DFT results

- Al2 Ba2 Mo1 O9 Sr1 (P-3m1, trigonal): rMS-RPBEl energy of mixing from Sr3Al2MoO9 and Ba3Al2MoO9 in the P-3m1 structure 4.279 meV/atom